Simulation summary

InGaZnO4 in the amorphous state, In atom (neighbours O at 2.12, 2.12, 2.13, 2.14 and 2.22 Å; nearest metal Zn at 3.12 Å; 5.06 Å from the defect) at an O vacancy with one H 4.1 Å away (charge 0; as H on metal; the missing O was bonded to 2 In, 1 Ga and 1 Zn; the metals nearest to the vacant site are In at 1.9 Å, In at 2.1 Å, Zn at 2.2 Å, Ga at 3.3 Å and Ga at 3.4 Å) by DFT-r2SCAN (remark: not checked against measurements; a learned potential made the glass; it may ionize in a larger cell; this method's Ga and In couplings were 30 to 70% too small in two measured radicals; the isotropic part lacks core polarization; this form is never the stable one in HSE06) => ¹¹⁵In isotropic hyperfine coupling constant 118 MHz, smallest-magnitude principal value of the ¹¹⁵In hyperfine tensor 117 MHz, principal ¹¹⁵In hyperfine coupling constant of intermediate magnitude 117 MHz, ¹¹⁵In hyperfine coupling tensor principal component (largest in magnitude) 118 MHz